Rh2Cu [P-3m1] | r2SCAN | theoretical E$_{gap}$: 0.00 eV
delafossite YCuO$_{2}$ [R-3m] | DD-RSH-CAM with spin-orbit coupling | theoretical E$_{gap}$: 4.98 eV [measured: YCuO2 (phase not stated): optical gap 3.5 eV]
Ca3MgSe4 [Pm-3m] | HSE06 | theoretical E$_{gap}$: 2.04 eV
SrIn$_{2}$P$_{2}$ [P6$_{3}$/mmc] | r2SCANh | theoretical E$_{gap}$: 1.17 eV
AgInSnSe$_{4}$ [I-4] | r2SCAN+rVV10 | theoretical E$_{gap}$: 1.06 eV [measured: AgInSnSe4 (tetragonal): band gap 0.94 eV]
Th$_{3}$OsTe$_{2}$ [Pnma] | HSE06 | theoretical E$_{gap}$: 0.00 eV
SrHfP$_{2}$ [I-42d] | r2SCAN | theoretical E$_{gap}$: 1.40 eV
RbSr(CO3)F [P-6m2] | optB86b-vdW | theoretical E$_{gap}$: 4.12 eV
Ca2HgCdSe4 [I-42m] | r2SCAN+rVV10 | theoretical E$_{gap}$: 1.54 eV
SrZnBr$_{4}$ [I4$_{1}$/a] | r2SCAN | theoretical E$_{gap}$: 3.99 eV
DyLu$_{2}$Co$_{9}$ [R-3m] | PBEsol (remark: 4f levels left out) | theoretical E$_{gap}$: 0.00 eV
Li$_{3}$PS$_{4}$ (lithium thiophosphate) [Pmn2$_{1}$] | an optimally tuned hybrid | theoretical E$_{gap}$: 5.02 eV
rock-salt BaO [Fm-3m] | G0W0 with spin-orbit coupling | theoretical E$_{gap}$: 3.87 eV [measured: band gap 3.9 eV]
BeGeP2 [I-42d] | r2SCAN | theoretical E$_{gap}$: 1.14 eV
NaInW$_{2}$O$_{8}$ (sodium indium tungstate) [P2/c] | DD-r2SCANH with spin-orbit coupling | theoretical E$_{gap}$: 5.81 eV
La$_{6}$ZnSi$_{2}$ [Immm] | revTPSS | theoretical E$_{gap}$: 0.00 eV